r2SCAN+rVV10 predicts that (cyclopentadienyl)tris(dimethylamido)hafnium adsorbed on a full inhibitor layer of 1-hexyne (bound by BuCCH + OH* → C6H9* + H2O; 5.0 per nm²), less one molecule per cell, on amorphous HfO2 surface bearing 6.7 OH groups per nm² (A = 1.19 nm² per cell) (remark: not checked against measurements; one patch of a glass that a learned potential made) has a ΔE_ads for the molecularly adsorbed state (negative = stable) of -0.87 eV. r2SCAN+rVV10 predicts that MoCl5 adsorbed on a full inhibitor layer of (dimethylamino)trimethylsilane (bound by SiMe3(NMe2) → SiC5H14N* + ½ H2; 2.2 per nm²) on bare Ru(10-10) slab (A = 0.92 nm² per cell) (remark: not checked against measurements; r2SCAN+rVV10's magnetism here may be an artefact) has a ΔE_ads for the molecularly adsorbed state (negative = stable) of -5.54 eV. optB88-vdW//r2SCAN+rVV10 gives H2 adsorbed on hydroxylated monoclinic ZrO2(-111), with 4.5 bridging OH per nm², carrying the product of O-H* + RuCpEt(CO)2 → O-RuEt(CO)2* + CpH (A = 1.33 nm² per cell) (remark: not checked against measurements; the reference surface relaxed to a lower form) a ΔE_ads for the molecularly adsorbed state (negative = stable) of -0.10 eV. r2SCAN+rVV10 gives H2O adsorbed on a full inhibitor layer of 1-hexyne (bound by BuCCH → C6H9* + ½ H2; 5.4 per nm²) on bare W(110) slab (A = 1.48 nm² per cell) (remark: this method missed its lab check on layers' densities and losses) a ΔE_ads for the molecularly adsorbed state (negative = stable) of -0.45 eV. r2SCAN+rVV10 predicts that bis(ethylcyclopentadienyl)ruthenium adsorbed on a full inhibitor layer of acetylacetone (enol) (bound by Hacac + OH* → C5H7O2* + H2O; 2.5 per nm²), less one molecule per cell, on disordered RuO2 layer on Ru(0001), with 3.8 OH per nm² (a model of ruthenium's native oxide) (1.57 nm² cell) (remark: not checked against measurements; one patch of a glass that a learned potential made) has a ΔE_ads for the molecularly adsorbed state (negative = stable) of -1.29 eV. optB88-vdW//r2SCAN+rVV10 predicts that dicarbonyl(cyclopentadienyl)cobalt adsorbed on a full inhibitor layer of acetylacetone (enol) (bound by Hacac → C5H7O2* + ½ H2; 2.7 per nm²) on bare Cu(111) (1.48 nm² cell) (remark: not checked against measurements; the inhibitors move aside, over an unknown barrier) has a ΔE_ads for the molecularly adsorbed state (negative = stable) of -0.50 eV. rev-vdW-DF2//r2SCAN+rVV10 predicts that trimethylgallium adsorbed on a full inhibitor layer of aniline (bound by aniline → C6H6N* + ½ H2; 4.5 per nm²), less one molecule per cell, on clean TiN(100) (A = 1.78 nm² per cell) (remark: not checked against measurements) has a ΔE_ads for the molecularly adsorbed state (negative = stable) of -0.67 eV. rev-vdW-DF2//r2SCAN+rVV10 gives tris(acetylacetonato)ruthenium adsorbed on amorphous Al2O3 surface bearing 7.2 OH groups per nm² (A = 2.22 nm² per cell) (remark: not checked against measurements; a lower, reacted state exists; one patch of a glass that a learned potential made; the slab has a lower form) a ΔE_ads for the molecularly adsorbed state (negative = stable) of -1.42 eV. r2SCAN+rVV10 predicts that H2 adsorbed on amorphous Si3N4 with 4.3 NH2 and 4.3 NH per nm², carrying the product of N-H* + MoCp2H2 → N-MoH2(C5H5)* + CpH (1.16 nm² cell) (remark: not checked against measurements; includes a rearrangement of the surface; one patch of a glass that a learned potential made; the slab has a lower form) has a ΔE_ads for the molecularly adsorbed state (negative = stable) of -0.22 eV. rev-vdW-DF2//r2SCAN+rVV10 gives tricarbonyl(trimethylenemethane)ruthenium adsorbed on a full inhibitor layer of 1,3-diisopropylimidazol-2-ylidene (bound by IiPr + H* → C9H17N2*; 0.7 per nm²) on methylated amorphous SiO2 (a model of SiOCH), with 2.8 Si-CH3 and 1.4 OH per nm² (1.45 nm² cell) (remark: not checked against measurements; one patch of a glass that a learned potential made; the slab may have a lower form) a ΔE_ads for the molecularly adsorbed state (negative = stable) of -0.51 eV. r2SCAN+rVV10 predicts that H2 adsorbed on a-MoO3 (4.1 OH nm⁻²), modelling the native oxide of molybdenum, bearing the surface product of O-H* + MoF6 → O-MoF5* + HF (A = 1.46 nm² per cell) (remark: not checked against measurements; one patch of a glass that a learned potential made; the precursor's own reaction is doubtful) has a ΔE_ads for the molecularly adsorbed state (negative = stable) of -0.08 eV. rev-vdW-DF2//r2SCAN+rVV10 gives MoO2Cl2 adsorbed on a full inhibitor layer of (dimethylamino)trimethylsilane (bound by SiMe3(NMe2) + H* → SiC3H9* + C2H7N; 2.3 per nm²), less one molecule per cell, on hydroxylated rutile SnO2(110), with 4.7 terminal OH and 4.7 bridging OH per nm² (1.29 nm² cell) (remark: not checked against measurements; sensitive to the slab's thickness) a ΔE_ads for the molecularly adsorbed state (negative = stable) of -0.58 eV. ωB97M-V//r2SCAN+rVV10 predicts that MoO2Cl2 adsorbed on NH2/H-terminated Si(100)-(2×1) (one of each per dimer, all NH2 on the same side of the dimer row) (A = 1.18 nm² per cell) (remark: not checked against measurements) has a ΔE_ads for the molecularly adsorbed state (negative = stable) of -1.29 eV. optB88-vdW//r2SCAN+rVV10 predicts that MoCl5 adsorbed on a full inhibitor layer of (dimethylamino)trimethylsilane (bound by SiMe3(NMe2) + H* → SiC3H9* + C2H7N; 3.3 per nm²) on Si0.5Ge0.5(100) surface in which each Si–Ge dimer has OH on Si and H on Ge, with the OH alternating between the two sides of the row (A = 1.22 nm² per cell) (remark: not checked against measurements; one random arrangement of the alloy) has a ΔE_ads for the molecularly adsorbed state (negative = stable) of -0.90 eV. rev-vdW-DF2//r2SCAN+rVV10 gives Co(CO)3(NO) adsorbed on bare Co(0001) slab (A = 0.84 nm² per cell) (remark: this method missed its lab check on desorption) a ΔE_ads for the molecularly adsorbed state (negative = stable) of -2.57 eV. rev-vdW-DF2//r2SCAN+rVV10 predicts that MoO2Cl2 adsorbed on a full inhibitor layer of aniline (bound by aniline + OH* → C6H6N* + H2O; 4.9 per nm²), less one molecule per cell, on hydroxylated wurtzite ZnO(0001), with 5.6 bridging OH per nm² (1.44 nm² cell) (remark: not checked against measurements; includes a rearrangement of the surface; the polar slab has an unscreened field) has a ΔE_ads for the molecularly adsorbed state (negative = stable) of -0.30 eV. rev-vdW-DF2//r2SCAN+rVV10 predicts that tetrakis(dimethylamido)hafnium adsorbed on hexagonal La2O3(0001) surface with a hydroxyl density of 10.0 OH/nm² (A = 1.20 nm² per cell) (remark: not checked against measurements; includes a rearrangement of the surface; the slab has a lower form; the surface has many forms, and lower ones may exist) has a ΔE_ads for the molecularly adsorbed state (negative = stable) of -1.44 eV. rev-vdW-DF2//r2SCAN+rVV10 gives tetrakis(dimethylamido)hafnium adsorbed on a full inhibitor layer of aniline (bound by aniline → C6H6N* + ½ H2; 3.9 per nm²) on bare cubic-phase TaN(100) with a distortion (A = 1.54 nm² per cell) (remark: not checked against measurements; its electronic state is in doubt; the ideal slab's distortion is peculiar to this cell) a ΔE_ads for the molecularly adsorbed state (negative = stable) of -0.65 eV. rev-vdW-DF2//r2SCAN+rVV10 gives H2 adsorbed on amorphous TiO2 with 4.1 OH per nm² after RuCpEt(CO)2 chemisorption by O-H* + RuCpEt(CO)2 → O-Ru(C5H5)(CO)2* + C2H6 (A = 1.46 nm² per cell) (remark: not checked against measurements; one patch of a glass that a learned potential made) a ΔE_ads for the molecularly adsorbed state (negative = stable) of -0.08 eV.